Within DFT-PBEsol, Al₄Co₃ [C2/m, no. 12] is found to have a density of 4.902 g/cm³, a mean distance to the nearest neighbour of 2.376 Å, a lattice constant a of 11.08 Å, a lattice constant b of 3.868 Å, a lattice constant c of 4.780 Å and a β of the conventional cell of 109.6 °.
Within PET-OMat-S (machine-learned potential), Cr2CN [P4/mmm] is found to have a volume of 8.7 Å³/atom.
Cs2TiPCl [P-6m2] was studied in revTPSS, where its density of states within about 0.2 eV of the Fermi level equals 0.532 states/eV per atom, its spin polarisation near the Fermi level equals 82.23 % and its largest spin moment on one atom equals 1.316 μB.
SnC [P-6m2, no. 187] was studied in PET-MAD-S 1.6 (machine-learned potential) (remark: doubtful: it includes the strain energy of another functional's geometry), where its energy relative to the Imm2 structure equals 598.4 meV/atom.